{"compound": "As1 Ge1 N1 Pb1", "space_group": "P3m1", "method": "GGA-PBE", "computed electronic band gap [eV]": 0.00}